DFT results

When a neutral Ge interstitial in Ge2VF8 (space group C2/m) (33-atom cell) is calculated with r²SCAN+D3(BJ), the M_tot per cell is 5 Bohr magnetons and the largest on-site spin moment is 1.549 Bohr magnetons.
We ran r²SCAN+D3(BJ) on a neutral Sb-on-V antisite in NbVGe2Sb2 (space group P4mm) (24-atom cell) and found that its D(E) averaged from about 0.4 eV below to about 0.4 eV above E_F is 0.396 states/eV per atom.
We ran LDA on a neutral Sb-on-As antisite (site 2 of 2) in In6P2As3Sb (space group P-4m2) (24-atom cell, from the pure elements) (remark: doubtful: it includes the strain energy of another functional's geometry) and found that its defect formation enthalpy ΔH_f is 0.25 eV.
When the (10-10) surface of Ti2NSb (space group P63/mmc) (13.9 Å film) is calculated with r²SCAN, the specific surface energy is 1.98 J/m2.
We ran r²SCAN+rVV10 on a neutral vacancy on the niobium sublattice (next to 6 Se) in NbS2Se2W (space group P3m1) (48-atom cell) and found that its average outward displacement of the defect's nearest neighbors is 0.014 angstrom and its largest host-atom relaxation distance is 0.072 angstrom.
When manganese on the hafnium site in rocksalt HfN (3.7% Mn) is calculated with PBEsol, the lattice parameter a is 4.497 angstrom, the avg. dopant–NN distance (6 neighbors) is 2.274 angstrom and the ΔV/V (per-atom volumes) is -0.306 %.
When Ta10W (space group C2/m) is calculated with PET-MAD-S 1.6 (machine-learned potential), the ΔH_f is -0.02 eV per atom.
When the (110) face of N5Nb2TiZr2 (space group I4mm) (4.4 Å film) is calculated with r²SCAN, the avg. NN distance r_NN is 2.134 angstrom, the extent of the slab's atomic coordinates along the surface normal is 2.488 angstrom and the smallest interatomic separation is 2.080 angstrom.